{"formula": "amorphous oxide with a metal composition of In:Ga:Zn = 1:3:2", "case": "O atom (bonded to 1 In and 2 Ga; 2.73 Å from the defect) at an O vacancy holding two H (charge +2; as one H on metal and a hydroxyl; the missing O was bonded to 2 In, 1 Ga and 1 Zn; nearest metals Ga at 1.7 Å, In at 2.2 Å, Zn at 2.6 Å, In at 2.7 Å and Ga at 3.7 Å)", "xc": "r2SCAN", "remark": "not checked against measurements; a learned potential made the glass; without the cell's charged background, about 0.2 eV higher per unit of positive charge; with the core hole its sign may differ", "O 1s BE shift (initial state only) vs. mean O BE of the defect-free film [eV]": -0.02, "initial-state chemical shift of the O 1s XPS binding energy from the same atom's defect-free value [eV]": 0.14}
{"formula": "amorphous oxide with a metal composition of In:Ga:Zn = 1:1:4", "case": "O atom (bonded to 1 Ga and 2 Zn; 3.23 Å from the defect) at an O vacancy holding one H (charge -1; as H on metal; the missing O was bonded to 1 In and 3 Zn; nearest metals Zn at 1.6 Å, Zn at 1.8 Å, In at 2.0 Å, Zn at 2.1 Å and Zn at 3.5 Å)", "xc": "r2SCAN", "remark": "not checked against measurements; a learned potential made the glass; it may ionize in a larger cell; metals trap two of the electrons, and in HSE06 such forms are almost never as stable as charge +1; without the cell's charged background, about 0.2 eV higher per unit of positive charge; with the core hole its sign may differ", "O 1s BE shift (initial state only) vs. mean O BE of the defect-free film [eV]": -0.61, "initial-state chemical shift of the O 1s XPS binding energy from the same atom's defect-free value [eV]": -0.08}
{"formula": "non-crystalline In-Zn oxide of metal composition In:Zn = 1:3", "case": "O atom (neighbours Zn at 2.02 Å (which has 3 O), Zn at 2.10 Å (4 O), Zn at 2.11 Å (5 O), In at 2.17 Å (5 O); 2.53 Å from the defect) at an O vacancy holding two H (charge 0; as two H on metals; the missing O was bonded to 1 In and 3 Zn; nearest metals Zn at 2.1 Å, Zn at 2.1 Å, Zn at 2.3 Å, In at 2.3 Å and Zn at 3.2 Å)", "xc": "r2SCAN", "remark": "not checked against measurements; a learned potential made the glass; with the core hole its sign may differ", "O 1s BE shift (initial state only) vs. mean O BE of the defect-free film [eV]": -0.21, "initial-state chemical shift of the O 1s XPS binding energy from the same atom's defect-free value [eV]": 0.32}
{"formula": "non-crystalline Ga-Zn oxide of metal composition Ga:Zn = 1:5", "case": "O atom (bonded to 4 Zn; 3.16 Å from the defect) at an O vacancy (charge 0; the missing O was bonded to 1 Ga and 2 Zn; nearest metals Ga at 1.6 Å, Zn at 1.6 Å, Zn at 1.7 Å, Zn at 3.2 Å and Ga at 3.3 Å)", "xc": "r2SCAN", "remark": "not checked against measurements; a learned potential made the glass; with the core hole its sign may differ", "O 1s BE shift (initial state only) vs. mean O BE of the defect-free film [eV]": -0.30, "initial-state chemical shift of the O 1s XPS binding energy from the same atom's defect-free value [eV]": -0.01}